First-principles data

| Formula | Symmetry | Theory | Remark | Formation energy [eV per atom] |
|---|---|---|---|---|
| rhombohedral Sc3C2 | R-3c | OFR2 | - | -0.6 |
| tetragonal ordered Mg0.5Zn0.5Se | I-42d | DFT (r2SCAN) | - | -1.1 |
| Zr2PdN | R-3m | PET-OMat-S (machine-learned potential) | - | -1.1 |
| tetragonal hafnium monosulfide | I41md | DFT-LDA | - | -1.8 |
| 2H-Si0.5Ge0.5 | - | rSCAN | - | 0.0 |
| rhombohedral ordered Ga0.25Al1.75NAs | R3m | SOGGA11 | doubtful: it includes the strain energy of another functional's geometry | -0.5 |
| tetragonal BaHgSbH | P4/nmm | PBEsol+D3(BJ) | doubtful: it includes the strain energy of another functional's geometry | -0.6 |
| rhombohedral Cu5Pb | R32 | hybrid DFT (HSE06) | - | 0.1 |